Calculated properties

[r²SCAN-D4/SMD//B3LYP-D4 with 12 explicit outer waters] the aqueous equilibrium [Fe(C2H3O2)(H2O)5]⁺ ⇌ [Fe(C2H3O2)(OH)(H2O)4] + H⁺, ligand, in any protonation state: acetate (remark: the same calculation in ωB97M-V/SMD missed its lab check; the method's mean absolute error on like measurements is 2.6 log units; a structure keeps a stray imaginary mode): acid dissociation constant (pKa) at 25 °C = 6.9
[LC-ωPBE-D3(BJ)/SMD//B3LYP-D4 with no outer waters and a literature proton hydration energy] aqueous protolytic equilibrium [Y(C5H7O2)(H2O)6]²⁺ ⇄ [Y(C5H7O2)(OH)(H2O)5]⁺ + H⁺, ligand, in any protonation state: acetylacetonate (remark: the same calculation in ωB97M-V/SMD missed its lab check; the method's mean absolute error on like measurements is 4.1 log units): acid dissociation constant (pKa) at 25 °C = 11.7
[LC-ωPBE-D3(BJ)/SMD//B3LYP-D4 with no outer waters and a literature proton hydration energy] the aqueous equilibrium [Hg(C6H5N3)(H2O)5]²⁺ ⇌ [Hg(C6H5N3)(OH)(H2O)2]⁺ + 2 H2O + H⁺, ligand, in any protonation state: benzotriazole (remark: the same calculation in ωB97M-V/SMD missed its lab check; the method's mean absolute error on like measurements is 4.1 log units): acid dissociation constant (pKa) at 25 °C = -3.0
[ωB97M-V/SMD//B3LYP-D4 with 12 explicit outer waters] the aqueous equilibrium [Ru(C2H3O2)(H2O)5]⁺ ⇌ [Ru(C2H3O2)(OH)(H2O)4] + H⁺, ligand, in any protonation state: acetate (remark: this method missed its lab check; the method's mean absolute error on like measurements is 1.6 log units): acid dissociation constant (pKa) at 25 °C = 9.8, ΔG° of reaction at 25 °C = 55.9 kJ/mol
[PBE0-D3(BJ)/SMD//B3LYP-D4 with no outer waters and a literature proton hydration energy] the aqueous equilibrium [Cr(C4H4O6)(H2O)4]⁺ ⇌ [Cr(C4H3O6)(H2O)3] + H2O + H⁺, ligand, in any protonation state: L-tartrate (remark: the same calculation in ωB97M-V/SMD missed its lab check; the method's mean absolute error on like measurements is 4.1 log units): acid dissociation constant (pKa) at 25 °C = -0.9
[ωB97M-V/SMD//B3LYP-D4 with no outer waters and a literature proton hydration energy] protolytic equilibrium [CeF3(H2O)4] ⇌ H⁺ + [CeF3(OH)(H2O)2]⁻ + H2O in aqueous medium (remark: this method missed its lab check; the method's mean absolute error on like measurements is 4.1 log units): acid dissociation constant (pKa) at 25 °C = 13.3, ΔG° of reaction at 25 °C = 76.1 kJ/mol
[r²SCAN-D4/SMD//B3LYP-D4 with 12 explicit outer waters] the aqueous equilibrium [Hf(C3H2O4)(H2O)6]²⁺ ⇌ [Hf(C3H2O4)(OH)(H2O)5]⁺ + H⁺, ligand, in any protonation state: malonate (remark: the same calculation in ωB97M-V/SMD missed its lab check; the method's mean absolute error on like measurements is 2.6 log units): acid dissociation constant (pKa) at 25 °C = 1.4
[PBE0-D3(BJ)/SMD//B3LYP-D4 with 12 explicit outer waters] [Fe(H3SiO4)(H2O)5]⁺(aq) = [Fe(H3SiO4)(OH)(H2O)4](aq) + H⁺(aq), ligand, in any protonation state: silicate (remark: the same calculation in ωB97M-V/SMD missed its lab check; the method's mean absolute error on like measurements is 2.2 log units): acid dissociation constant (pKa) at 25 °C = 7.2
[ωB97M-V/SMD//B3LYP-D4 with 12 explicit outer waters] dissociation of [Pb(C2H3O2)(H2O)3]⁺ into [Pb(C2H3O2)(OH)(H2O)], H2O and H⁺ in water, ligand, in any protonation state: acetate (remark: this method missed its lab check; the method's mean absolute error on like measurements is 1.6 log units): acid dissociation constant (pKa) at 25 °C = 7.6, ΔG° of reaction at 25 °C = 43.4 kJ/mol
[r²SCAN-D4/SMD//B3LYP-D4 with no outer waters and a literature proton hydration energy] ionization of [Ag(C3H3O4)(H2O)2] in water to its conjugate base [Ag(C3H2O4)(H2O)2]⁻ and H⁺, ligand, in any protonation state: malonate (remark: the same calculation in ωB97M-V/SMD missed its lab check; the method's mean absolute error on like measurements is 4.0 log units): acid dissociation constant (pKa) at 25 °C = 9.0
[PBE0-D3(BJ)/SMD//B3LYP-D4 with 12 explicit outer waters] reaction [Au(C2O4)(H2O)]⁻(aq) ⇌ [Au(C2O4)(OH)]²⁻(aq) + H⁺(aq), ligand, in any protonation state: oxalate (remark: the same calculation in ωB97M-V/SMD missed its lab check; the method's mean absolute error on like measurements is 2.2 log units): acid dissociation constant (pKa) at 25 °C = 7.5
[DLPNO-CCSD(T)/CBS//B3LYP-D4 plus ωB97M-V/SMD solvation with no outer waters and a literature proton hydration energy] reaction [Hg(C2H8N2)(H2O)3]²⁺ ⇌ [Hg(C2H8N2)(OH)(H2O)]⁺ + H2O + H⁺ in aqueous solution, ligand, in any protonation state: ethylenediamine (remark: the same calculation in ωB97M-V/SMD missed its lab check; the method's mean absolute error on like measurements is 4.4 log units): acid dissociation constant (pKa) at 25 °C = -1.8